Simulation summary

Formula & Space group & Method & Remark & Heat of formation [eV atom⁻¹] \\
\hline
Al6AsN5 & Cm, monoclinic & PET-MAD-S 1.6 (machine-learned potential) & - & -1.2 \\
CoPt5Zn4 & P4/mmm & MACE-MPA-0 (machine-learned potential) & - & -0.5 \\
MoMnFeGa & F-43m, cubic & TM & - & -0.1 \\
SbAlO3 & R3m, rhombohedral & RPA@r2SCAN & - & -2.3 \\
ordered PtSe1.75Te0.25 & P3m1, trigonal & N12 & doubtful: it includes the strain energy of another functional's geometry & -0.3 \\
HfTi2SiC4 & P3m1 & r2SCAN-L & - & -0.3 \\
Pb3HgSnS5 & R3m, rhombohedral & DFT-r2SCAN & - & -0.5 \\
cubic potassium cadmium fluoride & - & DFT-r2SCAN & - & -2.7 \\